1. Ag3SCl (R32): DFT-r2SCAN volume 22.1 Å³/atom
2. Ta3C2N (P63/mmc): DFT-r2SCAN magnetic moment 0.00 μB/atom
3. zinc blende gallium antimonide (F-43m): DFT-PBE volume 30.0 Å³/atom
4. AlSCl (P3m1): r2SCAN, of the electrons alone refractive index 1.875, birefringence 0.144
5. ZrB4 (P4/mbm): DFT-r2SCAN volume 9.4 Å³/atom
6. PZT 50/50 (Pb2ZrTiO6) (I4mm): r2SCANh volume 13.5 Å³/atom
7. CoNiAl2 (Fm-3m): DFT-PBE formation energy -0.59 eV/atom
8. KNaPdC2 (P3m1): DFT-r2SCAN density 2.99 g/cm³, energy above competing phases 63 meV/atom, cohesive energy 4.26 eV/atom